r2SCAN+rVV10 gives a gain peak (mostly the C-H stretch of CH bonded to two O) in the infrared difference spectrum (after less before, reacting groups only, field normal to the surface, 20 cm-1 line width) of the step O-HfCl3* + HCOOH → O-HfCl2(O2CH)* + HCl (earlier: HfCl4 binds at O-H and loses Cl as HCl) on α-cristobalite SiO2(101) with 4.9 single silanols per nm² (1.6 nm² cell) (remark: not checked against measurements; the product may have lower forms) an IR band strength gained per cell, quoted for a single line with the same peak height of 3.1 km/mol.